First-principles data

[LDA] Ni₂InSb in Pmn2₁ (remark: doubtful: it relaxed to a cell whose proportions differ from the given one's by over 8%): E_f = -0.2 eV/atom
[GGA-PBE] SnPbSeTe in P4/mmm: E_f = -0.4 eV/atom
[r²SCAN] NaAgO in P4/mmm, 2 + 2 superlattice: E_f = -0.7 eV/atom
[LAK] CsSnBrICl in P4/mmm, 2/2 superlattice (remark: doubtful: it includes the strain energy of another functional's geometry): E_f = -1.4 eV/atom
[PET-MAD-S 1.6+D3(BJ) (machine-learned potential)] ordered Sn₀.₅Ge₀.₅S₁.₅Se₀.₅ in P3m1, 1/1 superlattice: E_f = -0.4 eV/atom
[PW91] ordered K₀.₅Li₀.₅Cl₀.₅I₀.₅ in R3m (remark: doubtful: it includes the strain energy of another functional's geometry): E_f = -1.6 eV/atom
[PBE+D3(BJ)] ordered In₀.₅Al₀.₂₅Ga₀.₂₅Sb in R3m, 2/2 superlattice: E_f = -0.1 eV/atom
[SCAN] TaTiNb₂C₂ in P3m1, 1/1 superlattice: E_f = -0.6 eV/atom